Simulation summary

| Compound | Symmetry | Case | Method | Strain normal to the (001) plane [%] |
|---|---|---|---|---|
| LuNiGa5 | P4/mmm | +4.5% biaxial strain in the (001) plane | r2SCAN meta-GGA | -2.632 |